Calculated properties

- a-Al2O3 (7.2 OH/nm²), surface Al atom (bonded to 4 O; 3.0 Å below the adsorbate-free surface's top heavy atom) beside the adsorbed product of the step O-H* + InMe3 → O-InMe2* + CH4, coverage 0.90 per nm²: PBEsol ΔSCF on r²SCAN+rVV10 geometries (remark: its lab check passed, but had no case like this; one small patch, and a learned potential made the glass; the surface is metastable, as it has a lower form; its calibration, in a metal, may not carry over; the product may have lower forms) Al 2p3/2 core-level binding energy (CLBE, from the surface's pre-adsorption vacuum level, aligned to one measured peak) 79.40 eV
- bare Al(111) surface, surface Al atom (bonded to 6 Al, and to C of the adsorbate; 0.5 Å above the adsorbate-free surface's top heavy atom) beside the adsorbed product of the step Pt(MeCp)Me3 → Pt(MeCp)Me2* + Me*, coverage 0.91 per nm²: RPBE ΔSCF on r²SCAN+rVV10 geometries (remark: its lab check passed, but had no case like this; the product may have lower forms) Al 2p3/2 BE (vs. E_F, one-point calibration to experiment) 72.59 eV, E_B(Al 2p3/2) − E_B(substrate Al 2p3/2) -0.06 eV